DFT results

When LuAuSi [P6̄m2, No. 187] (+0.75% strain applied along the [0001] axis) is calculated with vdW-DF-cx, the theoretical band gap E_g is 0.00 eV.